Computed values

compound  space group  functional  result  lab value
EuGa2As2  P2/m  PBE+U  largest spin moment on one atom 6.740 μB  -
6H-silicon carbide  P63mc  DFT-PBEsol  elastic constant C33 546.4 GPa; elastic constant C44 159.5 GPa; Poisson's ratio (Hill average) 0.171; Vickers hardness (empirical estimate) 28.15 GPa; longitudinal speed of sound in a polycrystal 12.09 km/s; transverse speed of sound in a polycrystal 7.614 km/s  C33 = 565 GPa (6H, single crystal), C44 = 168 GPa (6H, 70 to 300 K), Poisson's ratio = 0.16 (α (mainly 6H), ceramic, pressureless sintered with B, residual graphite, density 3.163 g/cm3, ultrasonic wave speeds), microindentation hardness = 25 GPa (6H, 300 K), longitudinal speed of sound = 13260 m/s (6H, 300 K); SiC (phase not stated): transverse speed of sound = 7.52 km/s (ceramic, 293 K, sintered)